Calculated properties

rutile SnO2, (110) surface; r²SCAN+rVV10; CBM depth below vacuum (semi-local functional): 6.50 eV; E_vac − E_VBM (semilocal DFT): 8.29 eV [observed: SnO2 (P42/mnm): electron affinity = 4.3 eV, ionisation energy = 8.6 eV]